Calculated properties

Formula	Space group	System	Method	Remark	Result
Lu₂ScAlO₆	C2/m	Ti(Sc), 1 in every 4 substituted	DSH	doubtful	computed width of the largest electronic gap close to EF 4.496 eV
LaNiO₆At	P312	neutral Oᵢ, 27-atom simulation cell	HSE06	-	computed width of the largest electronic gap close to EF 0.429 eV; computed energy gap between occupied and unoccupied states 0.429 eV; net magnetic moment of the simulation cell (spin only) 2 μB; largest on-site spin moment 0.146 μB